hybrid DFT (HSE06) gives L10 PtNi a softest optical mode frequency at q = 0 (negative if unstable) of 163.2 cm⁻¹.
rSCAN predicts that tetragonal CdAuNi2 [P4/mmm] has a V/N of 14.3 Å3/atom.
DD-RSH-CAM gives Sr2P2O7 [C2/m] a calculated direct band gap of 9.752 eV.
DFT (PBEsol) gives ScSeF [P63/mmc] a hole effective mass (harmonic mean over directions) of 0.430 m0, a shear modulus (VRH average) of 53.72 GPa, a Hill-averaged Young's modulus of 138.4 GPa, a C11 of 187.6 GPa and a C12 of 108.0 GPa.
DFT (PBEsol) predicts that CaAg2SiS4 [I222] has a V/N of 20.4 Å3/atom.
TASK gives monoclinic Zn4S2SeTe [Cm] an electron band mass of 0.22 m0.
PET-OMat-S (machine-learned potential) gives hexagonal NbZrC [P-62m] (remark: without LO-TO splitting) a maximum zone-center phonon frequency (no LO-TO splitting) of 452 cm⁻¹.
DFT (PBEsol) predicts that tetragonal TiSi3C4 [P-4m2] (remark: doubtful) has a static k value of 14.7.
DFT (PBEsol) predicts that tetragonal MoCs2OF5 [I4mm] has a V/N of 20.8 Å3/atom.
r2SCAN+SOC predicts that trigonal Ga2Ag2LaSr [P-3m1] has a calculated band-gap energy of 0.00 eV.
vdW-DF-C09 predicts that hexagonal AlIrY [P-62m] has a density of states N(E) averaged over approximately E_F ± 0.2 eV of 0.714 states/eV per atom.
PBEsol+DMFT predicts that Fe5Ni [P4/mmm] (remark: not the ground state) has a largest local d moment surviving at long times in the paramagnet of 1.929 μB and a largest instantaneous d-electron local moment of 2.446 μB.
SevenNet-0 (machine-learned potential) predicts that trigonal WTa4C2N3 [P3m1] has a shear modulus (VRH average) of 111.3 GPa, a Hill-averaged Young's modulus of 294.0 GPa, a C11 of 414.1 GPa, a C12 of 166.8 GPa, a C13 of 181.3 GPa and a C33 of 622.4 GPa.
r2SCAN+D3(BJ) gives NbSn3S2Se6 [P3m1] a density of states N(E) averaged over approximately E_F ± 0.4 eV of 0.415 states/eV per atom.
PET-MAD-S 1.6 (machine-learned potential) gives orthorhombic ordered In0.2Al0.8N [Imm2] (ε_biax = -1% in the (001) plane) a strain energy of 1.968 meV atom⁻¹ and a mean in-plane normal stress in the tension-positive convention of -2.799 GPa.
r2SCAN+rVV10 gives monoclinic Al3CoY2 [Cm] a V/N of 19.6 Å3/atom.